Computed values

Within r²SCAN, a Ga atom (bonded to 4 O; 3.80 Å from the defect) at an O vacancy (charge +2; the missing O was bonded to 1 Ga and 2 Zn; nearest metals Zn at 1.8 Å, Ga at 2.4 Å, Zn at 2.5 Å, Zn at 2.7 Å and Ga at 2.8 Å) in amorphous InGaZnO_x (In/Ga/Zn molar ratio 1/3/6) (remark: not checked against measurements; a learned potential made the glass; includes a lasting rearrangement of the glass; without the cell's charged background, about 0.2 eV higher per unit of positive charge; with the core hole its sign may differ) is found to have an initial-state Ga 1s binding energy relative to the average for gallium in the defect-free film of 0.14 eV and an initial-state chemical shift of the Ga 1s XPS binding energy from the same atom's defect-free value of -0.12 eV.
The ligand transfer F* + SiCl4 → Cl* + SiFCl3, which hands Cl to a top Al atom (originally bonded to 5 F; already with 1 Cl in place of as many F) on five-coordinate site of α-AlF3(01-12) (cell area 1.92 nm²) was studied in ωB97M-V//r2SCAN+rVV10 (remark: not checked against measurements), where its reactant adsorption energy before reaction (negative means binding) equals -0.69 eV.
F on O's site next to N on O's site in monoclinic ZrO2 (P21/c) (charge +1, spin 1/2, on the O site with 3 Zr at a mean 2.09 Å and the O site with 3 Zr at a mean 2.09 Å, about C1 symmetry, nucleus: O with 3 Zr at 2.04 to 2.18 Å, 2.73 Å from the atom with the most spin) was studied in r2SCAN on HSE06 geometries (remark: this charge is never the stable one), where its local spin population from Voronoi analysis equals 0.042 electrons.
Within PBE0-D4//rev-vdW-DF2, solid Ti(C13H21)(C7H7) (C13H21 has SMILES CC(C)(C)c1cc[c-](C(C)(C)C)c1, C7H7 has SMILES C1=CC=C[CH-]C=C1) (hypothetical molecular crystal built by substitution into the Zr analogue's structure, P21/c, 4 f.u. per primitive cell) (remark: the same calculation in rev-vdW-DF2 missed its lab check on differences between like compounds) is found to have a sublimation energy at 0 K without ZPE of 99.7 kJ mol⁻¹, a Δ_subH at 298 K (approximated by static Δ_subE − 2RT) of 94.7 kJ mol⁻¹ and a D4 vdW part of the vibrationless sublimation energy of 115.5 kJ mol⁻¹.
The (Cl_O + Cl_O) complex in α-Al2O3 (charge +1, spin 1/2, about C1 symmetry, nucleus: Al with 3 O at 1.78 to 1.80 Å, part of the defect and with the most spin) was studied in HSE06 (remark: this charge is never the stable one; the isotropic part lacks core polarization), where its a_iso(²⁷Al) equals 1107 MHz and its ²⁷Al anisotropic hyperfine constant b (A∥ = a + 2b) equals 39.7 MHz.
Within transition-state theory on rev-vdW-DF2//r2SCAN+rVV10, the reaction Ta-O-H* + InMe3 → Ta-O-InMe2* + CH4 (next cycle's ligand exchange; following O-H* + TaCl5 → O-TaCl4* + HCl and then O-TaCl4* + H2O → O-TaCl3(OH)* + HCl and then O-TaCl3(OH)* + H2O → O-TaCl2(OH)2* + HCl and then O-TaCl2(OH)2* + H2O → O-TaCl(OH)3* + HCl and then O-TaCl(OH)3* + H2O → O-Ta(OH)4* + HCl; the grafted Ta is bonded to one O and one OH of the surface) on α-cristobalite SiO2(101) with a single-silanol density of 4.9 nm⁻² (simulation cell of area 1.63 nm²) (remark: r2SCAN+rVV10 missed its lab check on barriers) is found to have a log10 reaction rate (s⁻¹ per free site, from the gas, 1 Torr, 400 °C) of 3.9, a log10 k for the surface reaction of the adsorbed reactant (k in s⁻¹, 100 °C) of 9.8, a log10 k for the surface reaction of the adsorbed reactant (k in s⁻¹, 200 °C) of 10.3, a log10 k for the surface reaction of the adsorbed reactant (k in s⁻¹, 300 °C) of 10.6 and a log10 k for the surface reaction of the adsorbed reactant (k in s⁻¹, 400 °C) of 10.8.
Within RPBE//rev-vdW-DF2, splitting of chemisorbed AlI3 into adsorbed AlI2 and an iodine adatom on Al-terminated Ni2Al3(10-11) (remark: this method puts whole depositions too far uphill) is found to have a reaction energy at infinite separation of the adsorbed species of -0.24 eV.
The (H_i + S_Si) complex in c-Si (charge 0, spin 1/2, about C3v symmetry, nucleus: Si with 4 Si at 2.36 to 2.37 Å, 5.91 Å from the atom with the most spin, mean of 6 alike) was studied in HSE06 (remark: the cell is far too small for this state; the isotropic part lacks core polarization), where its isotropic part of the ²⁹Si hyperfine tensor equals -16.6 MHz and its silicon-29 dipolar hyperfine coupling constant (A∥ − A_iso)/2 equals -0.57 MHz.